DFT results

Compound	Symmetry	Functional	Harmonic mean of the directional hole effective masses [m0]
F$_5$Li$_4$Na	I4/mmm	DFT-PBE	2.311